Computed values

crystal, system, theory, remark, principal ¹³C hyperfine value (smallest in size) [MHz], principal ¹³C hyperfine value (middle in size) [MHz], principal ¹³C hyperfine value (largest in size) [MHz], core-polarization part of the isotropic ¹³C hyperfine coupling [MHz]
4H-SiC, "O–vacancy defect pair (O_C–V_Si), 4H polytype, charge +1, spin 3/2, on the hexagonal site of C and the quasi-cubic site of Si, about Cs symmetry, nucleus: C with 3 Si at 1.84 to 1.85 Å, with the most spin, mean of 3 alike", DFT-HSE06, a state with opposed spins is lower; not HSE06's ground state, 12.7, 12.9, 76.6, -24.2